Simulation summary

When Zn$_2$SiGeP$_2$Sb$_2$ in P1 (2:2 superlattice) is calculated with MS0 (remark: doubtful: it includes the strain energy of another functional's geometry), the E$_{form}$ is -0.1 eV per atom.
We ran r2SCAN on Y2SnGe in Amm2 (1 + 1 superlattice) and found that its E$_{form}$ is -0.9 eV per atom.
When SrSiO$_3$ in Pm$\bar{3}$m is calculated with BEEF-vdW, the E$_{form}$ is -2.8 eV per atom. In experiments on SrSiO3 (C2/c), the formation enthalpy is -371.2 kcal/mol (single crystal, 298 K).
When AlTe in P6$_3$/mmc is calculated with PET-OMat-S (machine-learned potential), the E$_{form}$ is -0.2 eV per atom.